Within r2SCAN+rVV10, ordered Sn₀.₅Ge₀.₅Te [Pm] (at T = 300 K) is found to have a cubic forces at classical thermal displacements percent of harmonic of 24, a four phonon percent of heat carrying phonons scattering of 13 and a tunnelling percent of conductivity of 4.

WMoF₆ [R3̄] was studied in r2SCAN+U and HSE06, where its strongest infrared line equals 477 cm-1, its strongest infrared line's intensity equals 1480 km/mol, its total infrared intensity equals 2618 km/mol and its highest polar longitudinal frequency equals 619 cm-1.